{"compound": "c-boron nitride", "method": "HSE06 hybrid DFT", "calculated band gap [eV]": 5.89, "experiment": "band gap = 6.4 eV (cubic)"}
{"compound": "monoclinic CoCu", "space_group": "Cm, #8", "method": "SevenNet-l3i5 (machine-learned potential)", "B0 [GPa]": 204}
{"compound": "trigonal TaVN", "space_group": "P3m1, #156", "method": "PET-OMAD-S (machine-learned potential)", "atomic volume [Å³/atom]": 11.7}
{"compound": "tetragonal WVO4", "space_group": "P-42_1m, #113", "method": "MACE-MPA-0 (machine-learned potential)", "remark": "doubtful: it relaxed to a cell whose proportions differ from the given one's by over 8%", "lowest ω_opt(Γ) (< 0 if imaginary) [1/cm]": 129.4}
{"compound": "monoclinic HfTiSi2", "space_group": "P2_1/m, #11", "system": "+3% biaxial strain parallel to (100)", "method": "MACE-MPA-0 (machine-learned potential)", "energy relative to the unstrained structure [meV per atom]": 28.40, "⟨σ∥⟩ (tension positive) [GPa]": 8.830}
{"compound": "ZrNbTa2Si4", "space_group": "Pmmm", "system": "at 6 GPa", "method": "DFT (PBEsol)", "density of states within about 0.2 eV of the Fermi energy [states/eV per atom]": 0.457}
{"compound": "rhombohedral BiAlN2", "space_group": "R-3m, #166", "system": "P = 12 GPa", "method": "DFT (PBEsol)", "a [Å]": 3.131, "c [Å]": 16.35, "volumetric mass density [g/cm³]": 9.470, "mean nearest-neighbour distance [Å]": 2.178, "average Bi-site bond length (6 nearest neighbors) [Å]": 2.487}
{"compound": "orthorhombic PbZrCl6", "space_group": "Pmma, #51", "method": "optB88-vdW", "enthalpy of formation [eV per atom]": -1.56}